When BiSb₃Te₆ [R3m] ((0001) in-plane biaxial strain of -1.5%) is calculated with PBE+D3(BJ), the energy difference ΔE with respect to the unstrained lattice is 3.500 meV per atom and the mean biaxial stress (tension positive) is -1.081 GPa.